DFT results

| compound | space group | functional | remark | magnetic moment [μ_B/atom] |
|---|---|---|---|---|
| scheelite-type yttrium chromate(V) | - | r2SCAN+U | the magnetic order is undecided | 0.00 |
| orthorhombic Ga$_{2}$GeO$_{4}$ | Ama2 | DFT (r2SCAN) | - | 0.00 |
| MnPd5S | P4/mmm | DFT (r2SCAN) | - | 0.00 |
| hexagonal SnLiN | P6$_{3}$mc | HSE06+D3 | - | 0.00 |